{"formula": "MoCp2Cl2 adsorbed on Mo(110) precovered with 11.4 H per nm²", "case": "1.75 nm² cell", "xc": "rev-vdW-DF2", "remark": "an adsorbed state may be short-lived", "minimum adsorbate–surface Cl–Mo distance [Å]": 2.51, "max. Mo-C bond length (adsorbate) [Å]": 2.40, "longest C–C bond in the adsorbed species [Å]": 1.44, "max. Mo-Cl bond length (adsorbate) [Å]": 2.76}
{"formula": "OH-terminated monoclinic HfO2(001) (7.6 bridging OH nm⁻²)", "case": "band of the antisymmetric Hf-O stretch of OH bonded to three Hf (mixed with the antisymmetric Hf-O stretch of OH bonded to two Hf; one mode per cell) at the reacting site after the step O-H* + HfCl4 → O-HfCl3* + HCl, 1.1 nm² cell", "xc": "DFT (PBEsol)", "remark": "the product may have lower forms", "mean bond length ⟨r⟩ of the stretching bonds [Å]": 2.224}
{"formula": "alpha-quartz SiO2", "case": "Al-As pair (Al(Si)–As(Si)), net spin 1 μB at charge -1 and 0 μB at charge -2", "xc": "r2SCAN meta-GGA", "remark": "one charge is never the lowest (negative U); the pair isn't bound at some charges; such values missed their lab check", "E_rel (q = -1, from the q = -2 geometry) [eV]": 1.52, "SHR in charge state -1, from the geometry of charge state -2": 38, "effective vibrational energy ħΩ of the charge -1 state along the -1/-2 configuration coordinate [meV]": 33, "E_rel (q = -2, from the q = -1 geometry) [eV]": 1.76, "SHR in charge state -2, from the geometry of charge state -1": 41, "effective vibrational energy ħΩ of the charge -2 state along the -1/-2 configuration coordinate [meV]": 37}
{"formula": "amorphous form of Ga2O3", "case": "O atom (bonded to 3 Ga; 3.61 Å from the defect) at interstitial H (charge +1; as a hydroxyl; nearest metals Ga at 2.4 Å, Ga at 2.7 Å, Ga at 3.1 Å, Ga at 3.3 Å and Ga at 3.3 Å)", "xc": "HSE06 on r2SCAN geometries", "remark": "such values missed their lab check; a learned potential made the glass", "electric quadrupole coupling constant C_Q of the O-17 nucleus [MHz]": 6.39}
{"formula": "amorphous Ga-Zn oxide (Ga:Zn = 2:1)", "case": "O atom (bonded to 3 Ga and 1 Zn; to 2 Ga and 1 Zn without the defect; 2.67 Å from the defect) at an O vacancy with one H 2.2 Å away (charge -1; as H on metal; the missing O was bonded to 2 Ga and 1 Zn; the metals nearest to the vacant site are Ga at 1.2 Å, Zn at 1.9 Å, Ga at 2.4 Å, Ga at 2.7 Å and Zn at 3.1 Å)", "xc": "r2SCAN meta-GGA", "remark": "not checked against measurements; a learned potential made the glass; metals trap two of the electrons; without the cell's charged background, about 0.2 eV higher per unit of positive charge; with the core hole its sign may differ", "ΔEB(O 1s, initial state) with respect to the pristine-film O average [eV]": 0.79, "O 1s binding energy shift without final-state effects, relative to the same atom in the absence of the defect [eV]": 0.82}
{"formula": "reaction C6H6* → cyclo[CCHCHCHCHCH]* + H* on Mo/Si-terminated tetragonal MoSi2(110)", "xc": "RPBE//rev-vdW-DF2", "Ea,app (from the gas-phase reactant) [eV]": 1.52}
{"formula": "(Y_MoV_Se) pair in suspended monolayer 2H-MoSe2", "xc": "rev-vdW-DF2", "remark": "not checked against measurements", "formation energy when neutral (from hcp Y, bcc Mo and solid Se) [eV]": 2.39}
{"formula": "interstitial Si in amorphous Zr41Si11N48", "case": "relaxed from the largest voids, mean over sites", "xc": "r2SCAN meta-GGA", "remark": "a learned potential made the glass", "Bader effective charge of Si at the easiest hop's saddle, positive for electron loss [e]": 0.17, "V_Bader(Si) at the lowest-barrier saddle point [Å^3]": 18.2, "Si magmom at the transition state of the easiest hop [Bohr magnetons]": 0, "dNN(Si) at the saddle point of the lowest-barrier hop [Å]": 1.98}
{"formula": "fluorite CaF2", "case": "fluorine divacancy (V(F)–V(F)), charge 0, atom: Ca with 6 F at 2.34 to 2.35 Å, 2.4 Å from the defect", "xc": "r2SCAN meta-GGA", "remark": "leaves out electrons in basins with no nucleus", "ground-state partial charge on calcium from Bader analysis [e]": 1.45, "Bader charge difference Δq of Ca (defective minus pristine crystal) [e]": -0.24}
{"formula": "HCOOH* → CHOH* + O* step on ruthenium(10-15) carrying 1.2 preadsorbed 1,3-cyclohexadiene (chd) molecules per nm²", "case": "1.69 nm² cell, chd: 1,3-cyclohexadiene", "xc": "r2SCAN+rVV10//rev-vdW-DF2", "remark": "the same calculation in rev-vdW-DF2 missed its lab check on clean surfaces' barriers; any barrier to entering the layer is left out", "Ea,app (from the gas-phase reactant) [eV]": -0.64}
{"formula": "clean α-Al2O3(0001) surface", "case": "ordered monolayer of the phosphonic acid C11H26NO3P (R-PO(OH)2 → RPO3H* + H*, R = 11-aminoundecyl, H* on a surface anion), 3.41 molecules per nm², 2 per cell", "xc": "r2SCAN+rVV10 on rev-vdW-DF2 geometries", "remark": "this kind of calculation missed its lab check; such changes were mostly too negative; protons moved, so the layer isn't quite the equation's product; includes a rearrangement of the surface", "ΔWF upon coating (vacuum-level offset, band bending not included) [eV]": -0.43}
{"formula": "gaseous NbFCl2", "case": "name: dichlorofluoroniobium", "xc": "binary-encounter-Bethe (BEB) theory on G0W0 levels//ωB97X-D3(BJ)", "remark": "not checked against measurements", "peak total electron-impact ionisation cross-section [Å²]": 12.8, "electron energy at the ionization cross section maximum [eV]": 74}
{"formula": "bixbyite In2O3", "sg": "No. 206", "case": "Ga-vacancy pair (Ga(In)–V(In)), on the In site with 6 O neighbours at a mean 2.19 Å and the In site with 6 O neighbours at a mean 2.19 Å, net spin 3 μB at charge +2 and 2 μB at charge +1", "xc": "r2SCAN meta-GGA", "remark": "the same atoms are lower as another defect; such values missed their lab check", "effective vibrational energy ħΩ of the charge +2 state along the +2/+1 configuration coordinate [meV]": 22, "E_rel (q = +1, from the q = +2 geometry) [eV]": 0.24, "SHR in charge state +1, from the geometry of charge state +2": 4.1, "effective vibrational energy ħΩ of the charge +1 state along the +2/+1 configuration coordinate [meV]": 23, "0 K emission peak width (FWHM) for capture of a CBM electron by the +2 charge state [eV]": 0.30}
{"formula": "amorphous 4:1:1 indium-gallium-zinc oxide", "case": "Ga atom (bonded to 4 O at 1.82 to 1.89 Å) (the lower in coupling of 2 such), defect-free, quenched sample 7", "xc": "LAK on r2SCAN geometries", "remark": "such values missed their lab check; a learned potential made the glass", "gallium-71 quadrupolar coupling C_Q [MHz]": 11.8}
{"formula": "m-ZrO2", "case": "Os-on-Zr substitution, charge +1, spin 3/2, about C1 symmetry, nucleus: Zr with 7 O at 2.04 to 2.35 Å, 3.38 Å from the atom with the most spin", "xc": "HSE06 hybrid DFT", "∫(ρ↑ − ρ↓) dV over the atom's Voronoi cell [electrons]": 0.007, "s contribution to the site's PAW-sphere spin magnetisation [electrons]": 0.003, "spin-up minus spin-down p occupation in the atom's PAW sphere [electrons]": 0.001, "d-orbital spin population in the atom's PAW sphere [electrons]": 0.004}
{"formula": "amorphous In-Ga oxide (In:Ga = 1:1)", "case": "In atom (neighbours O at 2.05, 2.08, 2.16, 2.26 and 2.35 Å; nearest metal In at 3.18 Å; 2.38 Å from the defect) at an O vacancy (charge +2; the missing O was bonded to 2 In and 1 Ga; nearest metals In at 2.3 Å, In at 2.4 Å, Ga at 3.3 Å, In at 3.4 Å and In at 3.6 Å)", "xc": "LAK ΔSCF on r2SCAN geometries", "remark": "not checked against measurements; a learned potential made the glass; without the cell's charged background, about 0.2 eV higher per unit of positive charge", "In 3d chemical shift in binding energy, referenced to the average of all In sites in the defect-free film [eV]": 0.69}